Calculated properties

BiO(IO3) (space group Pca21, no. 29) by r2SCAN+D4 → ΔH_f -0.84 eV/atom
BiInTe2 (space group R-3m) by DFT-HSE06 → ΔH_f -0.28 eV/atom
Sr2HfZrO6 (space group I4/m, no. 87) by DFT-r2SCAN → ΔH_f -3.61 eV/atom
NaZnBi (space group P4/nmm) by r2SCAN+rVV10 → ΔH_f -0.26 eV/atom
SrAlF5 (space group I4/m, no. 87) by DFT-r2SCAN → ΔH_f -4.05 eV/atom
Yb2InSn2 (space group P4bm) by DFT-r2SCAN → ΔH_f -0.62 eV/atom
Al2SiO5 (space group Pnnm, no. 58) by DFT-r2SCAN → ΔH_f -3.21 eV/atom; vs lab value: formation enthalpy = -2589.9 kJ/mol (andalusite, 298.15 K)
HgBeGeSe4 (space group I-4, no. 82) by r2SCAN+rVV10 → ΔH_f -0.46 eV/atom
SrInSn2 (space group I4/mcm) by r2SCAN+rVV10 → ΔH_f -0.44 eV/atom
LiSb (space group P4/mmm, no. 123) by r2SCAN+rVV10 → ΔH_f -0.45 eV/atom
NaGaOSe (space group P63/m, no. 176) by DFT-r2SCAN → ΔH_f -1.54 eV/atom
Li2Ni3Si4 (space group P-3m1, no. 164) by DFT-r2SCAN → ΔH_f -0.30 eV/atom
BeP2 (space group I41/amd) by DFT-HSE06 → ΔH_f -0.35 eV/atom
orthorhombic GeSe by optB86b-vdW → ΔH_f -0.25 eV/atom; vs lab value: formation enthalpy = -50.3 kJ/mol (298.15 K)
Ba3Ce2O7 (space group Cmc21, no. 36) by DFT-r2SCAN → ΔH_f -3.32 eV/atom
LaAu2Cd3 (space group P6/mmm) by DFT-r2SCAN → ΔH_f -0.49 eV/atom
Sr4AlGe3 (space group Pmm2) by DFT-r2SCAN → ΔH_f -0.63 eV/atom
NaHfS2 (space group R-3m, no. 166) by DFT-r2SCAN → ΔH_f -1.69 eV/atom
Li2GeWO6 (space group P312, no. 149) by DFT-r2SCAN → ΔH_f -2.12 eV/atom
RbCdSb (space group P-6m2) by r2SCAN+rVV10 → ΔH_f -0.48 eV/atom
Nb3Hg (space group Pm-3n, no. 223) by DFT-r2SCAN → ΔH_f 0.10 eV/atom
Sc3Rh2Ir (space group P-3m1, no. 164) by DFT-r2SCAN → ΔH_f -1.10 eV/atom
Na11Li2Bi (space group P4/mmm, no. 123) by DFT-r2SCAN → ΔH_f -0.08 eV/atom
Li6AgSi2 (space group P-3m1) by DFT-r2SCAN → ΔH_f -0.17 eV/atom
YRh3Si2 (space group P6/mmm, no. 191) by r2SCAN+rVV10 → ΔH_f -1.08 eV/atom
Y2PSe (space group P4/mmm) by DFT-r2SCAN → ΔH_f -2.01 eV/atom
KGa3Ge (space group I4mm, no. 107) by DFT-r2SCAN → ΔH_f -0.19 eV/atom
Tl2GeI4 (space group Pbam, no. 55) by r2SCAN+rVV10 → ΔH_f -0.52 eV/atom
TlInS2-III (space group P63/mmc) by DFT-r2SCAN → ΔH_f -0.70 eV/atom
K2Pd3Te4 (space group Fddd, no. 70) by DFT-r2SCAN → ΔH_f -0.71 eV/atom
ThBiSb (space group Pnma, no. 62) by DFT-r2SCAN → ΔH_f -0.78 eV/atom
BaPdGe (space group P213, no. 198) by r2SCAN+rVV10 → ΔH_f -0.82 eV/atom